DFT results

compound & case & theory & remark & reverse reaction barrier with respect to separately adsorbed products [eV] & transition-state energy referenced to the vapor-phase reactant [eV] & TS energy shift, covered minus clean surface, gas-referenced [eV] \\
\hline
dissociation of adsorbed H$_2$ into 2 adsorbed H atoms on Mo(110) at a H precoverage of 10.7 nm⁻² & slab cell with a surface area of 1.12 nm² & rev-vdW-DF2 & this method missed its lab check on clean surfaces' barriers; the top lies below the separated reactants or products & 1.09 & -0.19 & 0.15 \\